Calculated properties

crystal  symmetry  theory  bulk modulus [GPa]
MoTi2CN2  P3m1, No. 156  PET-MAD-S 1.6 (machine-learned potential)  269
GaCuBS4  I-4, No. 82  MACE-MPA-0 (machine-learned potential)  50